DFT results

| compound | symmetry | system | theory | remark | result |
|---|---|---|---|---|---|
| GaAl₂Sb₂As | P3m1 | (101̄0) biaxial strain, ε = +1% | PBE | - | volume 28.2 Å³/atom |
| CeLaCo₂Si₂ | P4mm | (001) biaxial strain, ε = -1% | PBEsol | - | lattice constant a 3.943 Å; lattice constant c 6.999 Å; density 6.913 g/cm³; mean distance to the nearest neighbour 2.514 Å; shortest distance from Co to its first shell of neighbours 2.284 Å; longest distance from Co to its first shell of neighbours 2.309 Å |
| SrZnO₂ (strontium zinc oxide) | P4/mmm | - | rigid-ion Morse (force field) | - | shear modulus (Hill average) 53.60 GPa; Young's modulus (Hill average) 134.6 GPa; elastic constant C11 159.8 GPa; elastic constant C12 71.72 GPa; elastic constant C13 44.04 GPa; elastic constant C33 187.7 GPa |
| NbP₂ (niobium diphosphide) | I4/mmm | - | vdW-DF-cx | doubtful: it includes the strain energy of another functional's geometry | energy of formation -0.68 eV/atom |
| Ge3Si3N8 | Pm | +0.75% biaxial strain in the (001) plane | PBEsol | - | lattice constant a 7.881 Å; lattice constant b 3.016 Å; lattice constant c 7.808 Å; density 4.276 g/cm³; mean distance to the nearest neighbour 1.767 Å; shortest distance from Ge to its first shell of neighbours 1.813 Å |
| YbNb2O6 | P4/mmm | on the lattice of EuNb2O6 | PBEsol | - | mean distance to the nearest neighbour 2.042 Å; mean distance from the Yb site to its 12 nearest neighbours 2.672 Å |
| ordered Ga₀.₅Al₁.₅Se₃ | Cm | - | LDA | - | hole mass (harmonic mean over directions) 0.845 m_e |
| VCoNiSi₃ | R3m | uniaxial strain ε = +2.4% along [0001] | PBEsol | - | density of states within about 0.4 eV of the Fermi level 0.522 states/eV per atom; energy relative to the unstrained cell 6.199 meV/atom; uniaxial stress, positive in tension 6.215 GPa |
| Ta₃AlC₂ MAX phase | - | - | PBEsol+SOC | - | calculated band gap 0.00 eV |
| ordered TlGaSe₀.₅Te₁.₅ | Fmm2 | at 4.5 GPa | r²SCAN | doubtful: the gap is so narrow that the bands may be crossed or inverted | calculated smallest direct gap 0.388 eV |
| In₃As₂Sb | P3m1 | uniaxial strain ε = -1.5% along [112̄0] | PBEsol | - | mean transverse strain 0.454 % |
| C (carbon) | - | two-dimensional structure, in-plane uniaxial ε = +2%, ⊥ shortest lattice translation, other dimensions kept constant | PBEsol | - | work function 4.39 eV |
| Ba2TiSi2O8 | P4bm | +1.5% biaxial strain in the (001) plane | PBE | - | energy relative to the unstrained cell 4.384 meV/atom; mean in-plane stress, positive in tension 3.237 GPa |
| L12 NbCo₃ | Pm3̄m | at 7.5 GPa | PBEsol | - | bulk modulus 300 GPa |
| V₆Al₁₆Pb₇ | Fm3̄m | - | PBE | - | net moment 0.61 μB/atom |
| LiNi | Pm3̄m | at the lattice parameters of LiAu | WC | - | largest spin moment on one atom 0.310 μB |
| ordered FeTa₀.₅Nb₀.₅O₄ | Imm2 | - | SCAN | not the ground state | net moment 0.83 μB/atom |
| K4ZnP2 | R-3m | +1% biaxial strain in the (0001) plane | SevenNet-l3i5 (machine-learned potential) | - | energy relative to the unstrained cell 0.877 meV/atom; mean in-plane stress, positive in tension 0.394 GPa |
| Pt₄Zn₃Sn₃ | P2/m | - | LDA | - | density of states within about 0.2 eV of the Fermi level 0.287 states/eV per atom |
| KFeF₃ (potassium iron(II) fluoride) | Pm3̄m | - | LDA | not the ground state | calculated band gap 0.00 eV |
| CoPtAgAl | P4mm | - | SevenNet-l3i5 (machine-learned potential) | - | lowest optical phonon at the zone centre (negative if imaginary) 75.27 cm⁻¹ |
| TaMoIrCo5 | Amm2 | - | LDA | doubtful: it includes the strain energy of another functional's geometry | energy of formation -0.25 eV/atom |
| YSc | P6̄m2 | +2.4% biaxial (0001) strain at constant perpendicular cell length | SCAN | - | density of states within about 0.2 eV of the Fermi level 1.956 states/eV per atom; mean Fermi velocity 2.429 10⁵ m/s; energy relative to the unstrained cell 9.863 meV/atom; mean in-plane stress, positive in tension 2.559 GPa |
| 4H-silver | - | - | PET-OMat-S (machine-learned potential) | without LO-TO splitting | top optical phonon 158 cm-1 |